DFT results

According to rev-vdW-DF2, solid Pb(C6H12NS2)2 (C6H12NS2 has SMILES CCN(C(=S)[S-])C(C)C) (molecular solid, space group: C2/c, formula units per primitive cell: 2) has a Pb-S bond length (avg.) of 2.835 Å, a nearest H–H distance between neighbouring molecules of 2.16 Å, a shortest intermolecular S···H distance of 2.85 Å, a shortest intermolecular S···C distance of 3.61 Å and a shortest intermolecular Pb···S distance of 3.37 Å.